compound & space group & system & functional & DOS near E_F (about ±0.4 eV) [states/eV per atom] \\
\hline
TaTi2ZrN4 & No. 10 & Sn dopant on a Zr site, 1/4 substitution & PBEsol & 0.411 \\